According to r²SCAN, Zr2Se2S [C2/m] has a real part ε1 of the complex permittivity for 633 nm light of 0.24 and an Im(ε) at 633 nm of 4.5.

At the r²SCAN level, Zr2Pd2CuAuIn2 [P-4m2] shows a wavelength of the reflectance dip of 540 nm and a minimum reflectance of the dip of 37 %.